First-principles data

* ruthenium (0001) bearing a complete H adlayer in the fcc positions, surface Ru atom (bonded to 2 H and 9 Ru, and to C of the adsorbate; 0.1 Å above the adsorbate-free surface's top heavy atom; one of 3 alike) beside intact adsorbed CF, at a coverage of 0.99/nm²: r²SCAN+rVV10 (remark: at best metastable, as a reacted form is lower; a bond of the surface opens) shortest bond length Ru-H 1.83 Å, longest bond length Ru-H 1.85 Å, shortest bond length Ru-Ru 2.63 Å, longest bond length Ru-Ru 2.75 Å, bond length Ru-C (to the adsorbate) 2.00 Å